Ti₃V₃CN₅ [P3m1, no. 156]; MACE-MPA-0 (machine-learned potential); bulk modulus B0: 271 GPa
ordered PuAs₀.₇₅P₀.₂₅ [Pm3̄m, no. 221], +1% equibiaxial strain in (001); r²SCAN; volume: 26 A^3/atom
K₂BaSnI₆ [R3, no. 146], pressurized to 1 GPa; GGA-PBEsol; effective mass of electrons: 0.95 m₀
CaS₂ [C2/c, no. 15]; GW (G0W0@PBE); calculated band-gap energy: 2.8 eV